Computed values

At the ωB97X-D3(BJ) level, the saddle point for the gas-phase B(CH3)3 + PH3 → CH3B(CH3)PH2 + CH4 protonolysis reaction (S = 0 pathway) shows an interatomic distance R(H-C) of the incipient bond of 1.45 Å and a MBO of the forming H–C bond of 0.32. According to ωB97X-D3(BJ), the product complex of the gas-phase protolysis Rh(CH2CHCHCH2)Cp + HI → Rh(CH2CHCHCH2)I + CpH (multiplicity: singlet) has a d(H–C) for the bond formed by the reaction of 1.10 Å and a H–C Mayer BO (bond made in the reaction) of 0.95. At the ωB97X-D3(BJ) level, the reactant complex of the gas-phase protolysis Rh(EtCp)(chd) + HCOOH → Rh(HCOO)(chd) + EtCpH (singlet; EtCpH: 1-ethylcyclopentadiene, chd: 1,3-cyclohexadiene) shows a d(H–C) for the bond formed by the reaction of 2.54 Å and a H–C Mayer BO (bond made in the reaction) of 0.03. According to ωB97X-D3(BJ), the reactant complex of the gas-phase protolysis In(CH3)3 + CH3CH(CH3)OH → In(CH3CH(CH3)O)(CH3)2 + CH4 (singlet) has a d(H–C) for the bond formed by the reaction of 3.01 Å and a H–C Mayer BO (bond made in the reaction) of 0.00.